crystal, case, functional, remark, result
organosilicate glass (SiCOH) with CH3/Si = 1 (Si22C22O33H66 model), "reaction Si-O + H2S → Si-SH + H-O of one molecule with one Si-O bond, at one 1.63 Å bond picked for a low transition state, with the attacked Si bonded to 3 O and 1 C, and the leaving O to 2 Si at an angle of 132° to the bond, in the product", r²SCAN+rVV10, the glass is a bond-switching model, distance from the attacked Si to the leaving O 3.52 Å; distance from the attacked Si to the molecule's S 2.13 Å; distance from the molecule's S to the transferred H 3.14 Å; distance from the leaving O to the transferred H 0.97 Å
amorphous Al2SiO5, "reaction Si-O + H2 → Si-H + H-O of one molecule with one Si-O bond, at one 1.57 Å bond picked for a low transition state, with the attacked Si bonded to 4 O, and the leaving O to 1 Si and 1 Al at an angle of 121° to the bond, with the molecule beside it, before it reacts", r²SCAN+rVV10, a learned potential made the glass, distance from the attacked Si to the leaving O 1.58 Å; distance from the attacked Si to the molecule's attacking H 3.12 Å; distance from the molecule's attacking H to the transferred H 0.74 Å; distance from the leaving O to the transferred H 2.24 Å
Hf2Si2O5N2 in the amorphous state, "reaction Si-O + H2 → Si-H + H-O of one molecule with one Si-O bond, at one 1.63 Å bond picked as typical, with the attacked Si bonded to 1 O and 3 N, and the leaving O to 2 Si at an angle of 132° to the bond, at the transition state", r²SCAN+rVV10, a learned potential made the glass; the highest of 2 saddles; the attacked bond doesn't fully break; a higher saddle may lie on the way; the search may have missed a lower form, distance from the attacked Si to the leaving O 1.84 Å; distance from the attacked Si to the molecule's attacking H 1.53 Å; distance from the molecule's attacking H to the transferred H 2.36 Å; distance from the leaving O to the transferred H 0.98 Å
organosilicate glass (SiCOH) with CH2 as a quarter of its bridges (modelled as Si32C16O48H32), "reaction Si-O + CH3OH → Si-OCH3 + H-O of one molecule with one Si-O bond, at one 1.64 Å bond picked for a low transition state, with the attacked Si bonded to 3 O and 1 C, and the leaving O to 2 Si at an angle of 131° to the bond, in the product", r²SCAN+rVV10, the glass is a bond-switching model, distance from the attacked Si to the leaving O 3.26 Å; distance from the attacked Si to the molecule's O 1.66 Å; distance from the molecule's O to the transferred H 1.77 Å; distance from the leaving O to the transferred H 0.97 Å
"OH-containing amorphous SiO2 (OH/Si molar ratio 1/6, cell composition Si36O75H6)", "reaction Si-OH + HBr → Si-Br + H2O of one molecule with one Si-OH bond, at one 1.61 Å bond picked as typical, with the attacked Si bonded to 4 O, and the leaving O to 1 H and 1 Si at an angle of 120° to the bond, with the molecule beside it, before it reacts", r²SCAN+rVV10, the glass is a bond-switching model, distance from the attacked Si to the leaving O 1.64 Å; distance from the attacked Si to the molecule's Br 3.25 Å; distance from the molecule's Br to the transferred H 1.45 Å; distance from the leaving O to the transferred H 1.71 Å
Si30C10O55H30 model of organosilicate glass (SiCOH) with a methyl-to-silicon ratio of 1:3, "reaction Si-O + H2S → Si-SH + H-O of one molecule with one Si-O bond, at one 1.62 Å bond picked as typical, with the attacked Si bonded to 4 O, and the leaving O to 2 Si at an angle of 136° to the bond, with the molecule beside it, before it reacts", r²SCAN+rVV10, the glass is a bond-switching model, distance from the attacked Si to the leaving O 1.62 Å; distance from the attacked Si to the molecule's S 6.13 Å; distance from the molecule's S to the transferred H 1.34 Å; distance from the leaving O to the transferred H 6.49 Å
Zn2SiO4 in the amorphous state, "reaction Si-O + H2 → Si-H + H-O of one molecule with one Si-O bond, at one 1.61 Å bond picked as typical, with the attacked Si bonded to 4 O, and the leaving O to 1 Si and 2 Zn at angles of 118° and 148° to the bond, with the molecule beside it, before it reacts", r²SCAN+rVV10, a learned potential made the glass, distance from the attacked Si to the leaving O 1.61 Å; distance from the attacked Si to the molecule's attacking H 4.54 Å; distance from the molecule's attacking H to the transferred H 0.75 Å; distance from the leaving O to the transferred H 4.96 Å
HfSiO4 in the amorphous state, "reaction Si-O + H2S → Si-SH + H-O of one molecule with one Si-O bond, at one 1.63 Å bond picked for a low transition state, with the attacked Si bonded to 4 O, and the leaving O to 1 Si and 1 Hf at an angle of 121° to the bond, in the product", r²SCAN+rVV10, a learned potential made the glass; other bonds change too, distance from the attacked Si to the leaving O 3.24 Å; distance from the attacked Si to the molecule's S 2.15 Å; distance from the molecule's S to the transferred H 3.74 Å; distance from the leaving O to the transferred H 0.97 Å